formula  symmetry  case  theory  remark  effective mass of electrons [m_e]
C4H16Cl6N2Pt  Immm  -2.4% uniaxial strain along [100], other dimensions held  WC  doubtful  2.38